DFT results

compound & symmetry & case & method & remark & result \\
\hline
LaY₃O₆ & Cm, no. 8 & - & DFT-PBEsol & - & compression modulus 139 GPa \\
Mn3Ni2 & P4/mmm & (110) surface, 7.8 Å film & DFT (r2SCAN) & - & density of states N(E) averaged over approximately EF ± 0.2 eV 0.605 states/eV per atom; largest single-site spin moment (m_max) 4.312 Bohr magnetons \\
W₇Ni₆ & R-3m, no. 166 & (10-11) surface, 8.1 Å thick & DFT (r2SCAN) & - & ⟨dNN⟩ 2.465 angstrom; film thickness measured between the outermost atomic centers 7.482 angstrom; shortest nearest-neighbor distance 2.286 angstrom \\
Sr₂TiRuO₆ & Fm-3m, no. 225 & neutral strontium monovacancy (V_Sr), 40-atom supercell & PBEsol+DMFT & - & largest persistent d-electron local moment in the paramagnet 1.868 Bohr magnetons; largest instantaneous d-electron local moment 2.278 Bohr magnetons \\
scheelite HfGeO₄ & - & (101) surface, 13.2 Å thick & DFT-PBEsol & - & ionisation energy 6.25 eV \\
AgSn₂Bi & P2₁/m, no. 11 & (010) surface, 13.0 Å thick & TASK & - & WF 4.09 eV \\
Ga6SbAs5 & P31m & - & PET-MAD-S 1.6 (machine-learned potential) & - & isotropic shear modulus μ (Hill approximation) 39.16 GPa; Young's modulus (Voigt–Reuss–Hill average) 96.76 GPa; elastic stiffness constant C11 118.2 GPa; elastic stiffness constant C12 39.28 GPa; elastic stiffness constant C13 23.63 GPa; elastic stiffness constant C33 139.6 GPa \\
Pd₆Pt₂In & Immm, no. 71 & - & DFT (r2SCAN) & - & calculated band gap 0.00 eV \\
Zr₂BTe & P6₃/mmc, no. 194 & neutral boron monovacancy (V_B), 32-atom supercell & DFT (r2SCAN) & - & density of states N(E) averaged over approximately EF ± 0.4 eV 0.408 states/eV per atom \\
AlF3 & Pm-3m & Ga substituting for Al, 1 in 16 & DFT (LDA) & doubtful: it includes the strain energy of another functional's geometry & energy of substitution 4.29 eV \\
Pt₇Zn₂ & P-31m, no. 162 & - & DFT-PBEsol & - & density of states N(E) averaged over approximately EF ± 0.4 eV 0.711 states/eV per atom; isotropic shear modulus μ (Hill approximation) 79.45 GPa; Young's modulus (Voigt–Reuss–Hill average) 215.7 GPa; elastic stiffness constant C11 387.4 GPa; elastic stiffness constant C12 184.9 GPa; elastic stiffness constant C13 186.1 GPa \\
Mg2Ni3In & P63/mmc & (10-10) surface, 8.8 Å film & r2SCAN+rVV10 & doubtful: it includes the strain energy of another functional's geometry & E_surf 1.70 J/m2 \\